DFT results

Calculations on the recoil ejection of HfF from the surface of amorphous HfO2 with 6.7 OH per nm², then modified (OH replaced by F: 1.7 per nm²) (kick along the outward normal to the group HfF as a whole, which has 5 Hf-O bonds to the surface and whose Hf lies 3.22 Å below the highest atom, 1.19 nm² cell at 0 K) with r2SCAN+rVV10 on r2SCAN geometries (remark: not checked against measurements; a learned potential made the glass) yield a frozen-atom removal energy (to take neutral HfF far away with every atom frozen) of 20.13 eV. Calculations on the recoil ejection of SiF(OH) from the surface of OH-terminated a-SiO2, reconstructed, then dosed with HF at 0.7 nm⁻² (1.45 nm² cell, 0 K, initial velocity along the outward normal given to the whole SiF(OH) unit, which is anchored by 2 Si-O bonds and whose Si sits 2.58 Å below the top atom) with r²SCAN (remark: not checked against measurements; a learned potential made the glass) yield a frozen-atom removal energy (to take neutral SiF(OH) far away with every atom frozen) of 10.99 eV. Calculations on the recoil ejection of Si(OH) from the surface of 4H-SiC(0001), with one OH on each top Si atom (0.98 nm² cell, 0 K, initial velocity along the outward normal given to the whole Si(OH) unit, which is anchored by 3 Si-C bonds and whose Si sits 2.06 Å below the top atom) with HSE06 on r2SCAN geometries (remark: not checked against measurements) yield a frozen-atom removal energy (to take neutral Si(OH) far away with every atom frozen) of 10.31 eV. Calculations on the recoil ejection of Cl from the surface of initially clean Cu(110) with 8.4 Cl atoms added per nm² (T = 0 K, cell area A = 0.72 nm², outward recoil ⊥ surface, Cl bound to 3 substrate Cu atoms, height −0.41 Å relative to the topmost atom) with PBEsol on r2SCAN geometries (remark: the same calculation in r2SCAN missed its lab check on differences between elements' cohesive energies) yield a frozen-atom removal energy (to take neutral Cl far away with every atom frozen) of 3.40 eV. With RPBE on r2SCAN geometries, we obtain for the recoil ejection of Br from the surface of non-crystalline InGaZnO4 with OH, rearranged, then with 1.7 bromine per nm² replacing OH (Br recoil perpendicular to and away from the surface, site 0.85 Å below the outermost atom, 1 Br–Ga surface bond, cell area 1.16 nm², 0 K) (remark: not checked against measurements; a learned potential made the glass) a frozen-atom removal energy (to take neutral Br far away with every atom frozen) of 3.42 eV. With PBEsol on r2SCAN geometries, we obtain for the recoil ejection of H from the surface of Si(111):H (one H per top Si atom) plus 5.2 nm⁻² of extra H (outermost H atom with 1 H-Si bond to the surface, recoil along the outward surface normal, 1.15 nm² cell, 0 K) (remark: the same calculation in r2SCAN missed its lab check on differences between elements' cohesive energies) a frozen-atom removal energy (to take neutral H far away with every atom frozen) of 3.85 eV. Calculations on the recoil ejection of Mo from the surface of initially clean Mo(110) with 4.8 F atoms added per nm² (outward kick perpendicular to the surface on the Mo atom (10 Mo-Mo plus 2 Mo-F surface bonds, 1.37 Å below the top atom), 0.84 nm² supercell at 0 K) with r2SCAN+rVV10 on r2SCAN geometries (remark: the same calculation in r2SCAN missed its lab check on differences between elements' cohesive energies) yield a frozen-atom removal energy (to take neutral Mo far away with every atom frozen) of 7.47 eV. Calculations on the recoil ejection of H from the surface of hydroxylated α-Al2O3(0001), with 15.3 bridging OH per nm² (kick along the outward normal to the H atom, which has 1 H-O bond to the surface and is outermost, 1.37 nm² cell at 0 K) with r²SCAN (remark: not checked against measurements) yield a frozen-atom removal energy (to take neutral H far away with every atom frozen) of 5.01 eV. With r²SCAN, we obtain for the recoil ejection of O from the surface of initially clean W(110) with 21.2 O atoms added per nm² (outermost O atom with 1 O-W bond to the surface, recoil along the outward surface normal, 0.85 nm² cell, 0 K) (remark: this method missed its lab check on differences between elements' cohesive energies) a frozen-atom removal energy (to take neutral O far away with every atom frozen) of 7.96 eV. Calculations on the recoil ejection of SiBr from the surface of β-Si3N4(0001) with 6.0 NH2 and 6.0 NH per nm², then modified (NH2 replaced by Br: 0.7 per nm²) (1.50 nm² cell, 0 K, initial velocity along the outward normal given to the whole SiBr unit, which is anchored by 3 Si-N bonds and whose Si sits 2.30 Å below the top atom) with r²SCAN (remark: not checked against measurements) yield a frozen-atom removal energy (to take neutral SiBr far away with every atom frozen) of 12.69 eV. Calculations on the recoil ejection of Ti from the surface of bare TiC(100) (kick along the outward normal to the Ti atom, which has 5 Ti-C bonds to the surface and lies 0.10 Å below the highest atom, 0.75 nm² cell at 0 K) with r2SCAN+rVV10 on r2SCAN geometries (remark: not checked against measurements; the free atom's calculated spin isn't the real one's) yield a frozen-atom removal energy (to take neutral Ti far away with every atom frozen) of 13.73 eV.